First-principles data

## In$_4$NPAs$_2$ (R3m, no. 160), -2% uniaxial strain along [1-100]
DFT-LDA results
near-Fermi-level density of states (DOS, window half-width ≈ 0.2 eV): 0.095 states/eV per atom
E$_{strained}$ − E$_{unstrained}$: 2.135 meV atom⁻¹
axial stress under uniaxial loading (tensile positive): -1.484 GPa

## SrLaAg$_2$Si$_2$ (P$\bar{3}$m1, no. 164)
SevenNet-l3i5 (machine-learned potential) results
arithmetic mean of the Voigt and Reuss shear moduli: 22.92 GPa
modulus of elasticity (Hill average): 60.19 GPa
elastic modulus C$_{11}$: 105.2 GPa
elastic modulus C$_{12}$: 54.16 GPa
elastic modulus C$_{13}$: 38.85 GPa
elastic modulus C$_{33}$: 51.88 GPa

## Na$_2$CaSnSTe$_3$ (Cm, no. 8)
r2SCAN meta-GGA results
remark: without LO-TO splitting
top zone-centre optical mode: 315 cm⁻¹

## Ag2NaAsSe4 (I-4)
HSE06 hybrid DFT results
formation energy: -0.33 eV per atom